DFT results

Calculations on Gd on Ti's site in tetragonal BaTiO3 (P4mm) with DD-RSH-CAM (remark: the perfect host is probably unstable at 0 K) yield a d_min(Gd–O), q = +1 of 2.18 Å, a magnitude of the Gd displacement from its lattice site for defect charge +1 of 0.09 Å, a d_min(Gd–O), q = -1 of 2.20 Å and a magnitude of the Gd displacement from its lattice site for defect charge -1 of 0.08 Å.
Calculations on the Gd_{Sc} defect in cubic Sc2O3 (Ia-3) (Wyckoff 24d, CN = 6 (O), d_avg = 2.12 Å) with HSE06 yield a d_min(Gd–O), q = 0 of 2.21 Å and a magnitude of the Gd displacement from its lattice site for defect charge 0 of 0.04 Å.